Simulation summary

| Formula | Space group | Method | Result | measured |
|---|---|---|---|---|
| hexagonal HgO | - | r2SCAN+D3(BJ) | formation energy -0.40 eV atom⁻¹ | formation enthalpy = -89.54 kJ/mol, or -0.464 eV/atom (red hexagonal) |
| Mg$_{3}$NiSc$_{4}$ | Im$\bar{3}$m, cubic | PET-OMAD-S (machine-learned potential) | θ$_{D}$ from the mean sound velocity 390.4 K | - |